Formula	Symmetry	Theory	Density of electronic states at εF [per eV per atom]
tetragonal Pd12Sn3Bi	P4/mmm	DFT-r2SCAN	0.22
tetragonal CrCo2Zn	P4/mmm	DFT-r2SCAN	0.57
Sr2Ag4Sn3Ge	P-4m2	DFT-r2SCAN	0.40
tetragonal La2YAs3	I4/mmm	r2SCAN+rVV10	0.044